pristine platinum (111) substrate, surface Pt atom (bonded to 9 Pt, and to Xe of the adsorbate; level with the adsorbate-free surface's top heavy atom) beside reacted XeF2 (split into Xe (on Pt) and 2 × F (on Pt)), adsorbed at an areal density of 0.94/nm² / r2SCAN ΔSCF on r2SCAN+rVV10 geometries (remark: its lab check passed, but had no case like this; other products may be lower) / Pt 4f7/2 core-level binding energy relative to EF (calibrated against one experimental peak) 70.75 eV / Pt 4f7/2 binding energy shift relative to the substrate peak -0.31 eV / Pt 4f7/2 BE shift from the substrate line (initial-state part only) -0.40 eV / final-state contribution to the Pt 4f7/2 core-level shift relative to the substrate peak 0.09 eV